single Cu adatom on free-standing monolayer h-BN containing a B monovacancy with its 3 edge atoms substituted by O
functional: RPBE on r2SCAN+rVV10 geometries
remark: not checked against measurements
through-plane migration barrier across the sheet from the landing site: 2.51 eV

3C-carborundum, Na interstitial, charge +1, no free-carrier scattering, 1e20 defects/cm³
functional: HSE06 (partly with r2SCAN force constants) + T-matrix and Boltzmann transport
remark: the same calculation in r2SCAN missed its lab check on dopants that give free carriers; the defect's scattering is probably a little low; may not be converged in the phonon mesh
loss of lattice thermal conductivity (LTC) at 300 K: 47 %
thermal resistivity increment ΔW (300 K): 1.6 m K/kW

β-ZrF4(100) slab with one ZrF4 unit added, reaction Zr(NMe2)* + F* + HNMe2(g) → Zr(NMe2)2* + HF(g) at the added Zr atom (originally bonded to 6 F), 1.54 nm² cell
functional: r2SCAN+rVV10
remark: not checked against measurements; a state may be metastable
ΔE of ligand uptake: 1.02 eV

conversion of adsorbed WCl2 and adsorbed hydrogen into adsorbed WCl and adsorbed HCl on W(110)
functional: rev-vdW-DF2
remark: this method missed its lab check; only an estimate, as no saddle converged
E_act vs. separately adsorbed reactants: 2.76 eV

amorphous Al2O3 with 7.2 OH per 100 Å² of surface, tricarbonyl(cycloheptatriene)molybdenum adsorbed on a full inhibitor layer of ethanol (bound by EtOH + OH* → C2H5O* + H2O; 5.4 per nm²), 1.11 nm² cell
functional: r2SCAN+rVV10
remark: one patch of a glass that a learned potential made; the slab has a lower form
d(C_mol···H_inh), shortest: 2.47 Å
z(Mo, precursor) − z(top heavy atom, undisturbed layer): 1.6 Å
total Bader charge of the adsorbed molecule: 0.00 e

Si(100)-(2×1) with Cl-saturated dimers (1 Cl on each dimer Si), one impact of a neutral 50 eV Ar atom, incident at 75° from the normal, on a line that passes 1.52 Å from Cl 1.9 Å above the top and 0.90 Å from Cl 1.9 Å above the top, slab at 0 K, depths below the host's highest atom, negative above it
functional: r2SCAN molecular dynamics
remark: one trajectory, not a mean
instantaneous depth of the bombarding particle 25.9 fs into the trajectory: -4.54 Å
instantaneous depth of the bombarding particle 30.1 fs into the trajectory: -4.38 Å
instantaneous depth of the bombarding particle 51.1 fs into the trajectory: -3.62 Å
instantaneous depth of the bombarding particle 58 fs into the trajectory: -3.44 Å
instantaneous depth of the bombarding particle 68.8 fs into the trajectory: -3.42 Å
instantaneous depth of the bombarding particle 96.5 fs into the trajectory: -4.37 Å

the aqueous reaction H2O2 + SiH(SiH3)(OSiH3)2 → H2O + SiH(OSiH3)3, undissociated molecules at 1 mol/L in pure water, no explicit solvent
functional: r2SCAN-D4/SMD//B3LYP-D4
remark: checked against only a few measurements
reaction free energy at 25 °C: -540.8 kJ/mol

gas-phase dissociation TeMeBr⁺ → TeMe⁺ + Br
functional: ωB97M-V//ωB97X-D3(BJ)
remark: not checked against measurements
E_diss at 0 K: 2.21 eV

AlI3* → AlI2* + I* on Al/Sc-terminated Al3Sc(111)
functional: rev-vdW-DF2
remark: this method puts whole depositions too far uphill
ΔE_rxn (species adsorbed separately): -0.07 eV

clean Mo(110), surface Mo atom (bonded to 10 Mo, and to N of the adsorbate; 0.1 Å above the adsorbate-free surface's top heavy atom) beside intact adsorbed pyridine, coverage 0.89 per nm²
functional: r2SCAN+rVV10
d_min(Mo–Mo): 2.72 Å
longest Mo–Mo bond: 3.15 Å
interatomic distance of the Mo-N bond (substrate to adsorbate): 2.08 Å

interstitial H in amorphous In-Ga-Zn oxide (In:Ga:Zn = 5:1:6), mean over O sites bonded to 2 In + 1 Zn
functional: DFT-r2SCAN
remark: a learned potential made the glass; not checked against measurements
relative site energy versus the average O site (q = +1): -0.35 eV

decomposition of surface-bound Mo(CO) to Mo* and CO* on Si-terminated tetragonal MoSi2 (112)
functional: optB88-vdW//rev-vdW-DF2
remark: the same calculation in rev-vdW-DF2 missed its lab check; the top lies below the separated reactants or products
activation barrier relative to the adsorbed reactant: 1.18 eV

Ga-doped rocksalt Al0.75Sc0.25N with 50% of the cation sites substituted, stress-free, one quasi-random Ga24Sc12Al12N48 cell
functional: DFT-r2SCAN
remark: the same calculation in r2SCAN+rVV10 missed its lab check
total energy relative to the wurtzite structure: 435.5 meV per formula unit

dissociation of adsorbed AlBr2Cl into adsorbed AlBr2 and an adsorbed Cl atom on Al-terminated γ-TiAl(110)
functional: rev-vdW-DF2
remark: this method puts whole depositions too far uphill
ΔE_rxn (species adsorbed separately): 0.11 eV

He + Tc system (two neutral atoms in free space), lowest electronic state found, relative to the separate atoms
functional: scalar-relativistic Hartree-Fock
remark: not checked against measurements
V(r = 0.7 Å): 72.54 eV
V(r = 0.8 Å): 45.72 eV
V(r = 0.9 Å): 29.64 eV
V(r = 1 Å): 19.53 eV
V(r = 1.1 Å): 13.09 eV
V(r = 1.2 Å): 9.034 eV

an isolated pair of neutral H and Ga atoms, lowest electronic state found, relative to the separate atoms
functional: scalar-relativistic PBE0
remark: not checked against measurements
V(r = 1.2 Å): -0.678 eV
V(r = 1.3 Å): -1.711 eV

Co-decorated Σ13 [001](510) symmetrical tilt boundary in fcc copper, substituting for Cu, 3.07 solute atoms per nm²
functional: LDA + Landauer transport
remark: the same calculation in r2SCAN missed its lab check on pure metals' clean boundaries; the functionals differ widely on the added resistance; what a magnetic solute adds depends strongly on the functional; may not be converged
ΔRA relative to the clean boundary: 0.191 fΩ m²
area-normalized resistance: 0.300 fΩ m²
1 − T̄ (T̄ = mean electron transmission probability): 25.4 %
area-normalised Landauer conductance, G/A: 0.8460 ×10¹⁵ S/m²

a-InGaZnO4 (low density, 5.53 g/cc), Ga atom (bonded to 5 O; 3.53 Å from the defect) at interstitial H (charge +1; as a hydroxyl; nearest metals Zn at 2.5 Å, Zn at 2.5 Å, In at 2.8 Å, Zn at 3.4 Å and In at 3.5 Å)
functional: LAK on r2SCAN geometries
remark: such values missed their lab check; a learned potential made the glass
NQCC C_Q for Ga-71: -13.8 MHz

atomic F adsorbed on fluorinated monoclinic ZrO2(-111), with 18.0 F per nm², coverage 0.75 per nm²
functional: HSE06-D3//r2SCAN+rVV10
remark: not checked against measurements; the surface is metastable, as it has a lower form; a bond of the surface opens
E_slab+ads − E_slab − E_ads,free: -1.55 eV
E(adsorbate/surface) − E(surface) − ½E(F2): -0.77 eV

β-Si3N4 (P63/m), N on Si's site, charge +2, spin 1/2, about Cs symmetry, nucleus: Si with 4 N at 1.72 to 1.73 Å, 1.72 Å from the atom with the most spin, the lower in isotropic coupling's size of 2 such
functional: r2SCAN on HSE06 geometries
net spin within the atom's Voronoi cell: 0.008 electrons

an O vacancy in amorphous In-Ga-Zn oxide (In:Ga:Zn = 1:4:1), 174-atom sample no. 4
functional: DFT-r2SCAN
remark: a learned potential made the glass; not checked against measurements
long-range diffusion barrier relative to the most stable site, q = +2: 0.99 eV

gaseous ZrCl3(OSiMe3)
functional: PBE0-D3(BJ)
electric dipole moment: 3.60 D
E_HOMO: -8.73 eV
computed ΔE_HOMO-LUMO: 6.89 eV
E_ZPE: 312.0 kJ/mol
standard-state entropy at 298 K: 531 J/(mol K)
ω of the strongest IR band (harmonic): 980 cm-1

bare Cu2O(111), ordered monolayer of the thiol C11H24OS (R-SH → RS* + H*, R = 11-hydroxyundecyl, H* on a surface anion), 3.23 molecules per nm², 1 per cell
functional: rev-vdW-DF2
remark: this kind of calculation missed its lab check; such changes were mostly too negative; a non-stoichiometric surface may be more stable; includes a rearrangement of the surface
work function change upon coating (vacuum level shift, no band bending): -1.67 eV

C + Lu system (two neutral atoms in free space), lowest electronic state found, relative to the separate atoms
functional: scalar-relativistic PBE0
remark: not checked against measurements
V(r = 1.1 Å): 22.16 eV
V(r = 1.2 Å): 12.40 eV
V(r = 1.3 Å): 6.346 eV
V(r = 1.4 Å): 2.578 eV
V(r = 1.5 Å): 0.160 eV
V(r = 1.6 Å): -1.356 eV

the gas-phase reaction Ru(EtCp)(dmpd) → Ru(dmpd) + EtCp, dmpd: 2,4-dimethylpentadienyl
functional: ωB97M(2)//PBE0-D3(BJ)
remark: not checked against measurements; far from the other functionals
molar enthalpy of reaction at 298 K: 562.4 kJ/mol

migration of the O atom from a deeper site toward the Si-terminated (111) surface of NiSi2, 2.0 O atoms/nm², from its most stable site 2.58 to 5.16 Å deep to that up to 2.58 Å deep
functional: r2SCAN+rVV10 on rescaled rev-vdW-DF2 geometries
remark: not checked against measurements; a whole plane shifted sideways, so it may depend on the slab's size
overall barrier height excluding zero-point energy: 0.91 eV

CH3C(C)CH2* on Al-terminated Al3Ta(110)
functional: r2SCAN+rVV10//rev-vdW-DF2
remark: the same calculation in rev-vdW-DF2 missed its lab check
formation energy relative to CH4(g) and H2(g): 4.63 eV

CHC* dissociation into CH* and C* on the N/Ti-terminated TiN(100) surface
functional: rev-vdW-DF2
remark: this method missed its lab check
activation barrier relative to the adsorbed reactant: 1.92 eV

Cs + Re system (two neutral atoms in free space), lowest electronic state found, the interaction energy over the bare nuclei's repulsion
functional: scalar-relativistic r2SCAN
remark: not checked against measurements
screening function χ at an internuclear separation of 0.4 Å: 0.0586
screening function χ at an internuclear separation of 0.45 Å: 0.0457
screening function χ at an internuclear separation of 0.5 Å: 0.0365
screening function χ at an internuclear separation of 0.6 Å: 0.0242
screening function χ at an internuclear separation of 0.7 Å: 0.0163
screening function χ at an internuclear separation of 0.8 Å: 0.0111

α-cristobalite SiO2(101) with 4.9 single silanols per nm², etch step (*O)3Sn(OH) + HF(g) + H2O(g) → (*O)3SnF + H2O(g) + H2O(g) (HF replacing OH, with H2O as the proton's relay; Sn in place of the reacting Si atom), 1.63 nm² cell
functional: r2SCAN+rVV10
remark: a lower adsorbed state, with the proton already passed, may exist
E_coads(with ZPE) − E_coads(without ZPE) for both molecules before reaction: 0.19 eV

polar orthorhombic Hf0.25Zr0.75O2 (S.G. 29, Pca21), 4.69% O site vacancies, uncompensated, stress-free, one quasi-random Zr24Hf8O61 cell, uniform polarization reversal with the polar and spacer layers swapping roles
functional: DFT (LDA)
remark: not checked against measurements; an electronic state is unsure
energy difference between the reversed and initial states at fixed dopant positions: 18.9 meV per formula unit

R-stacked bilayer WSe2 sliding from the AbA BcB to the AbA CaC configuration, under a vertical pressure of 4 GPa, sites lettered from the bottom, anions in capitals
functional: r2SCAN+rVV10
remark: not checked against measurements
single-layer 2D elastic constant C11: 132.2 N/m
single-layer 2D elastic constant C12: 25.9 N/m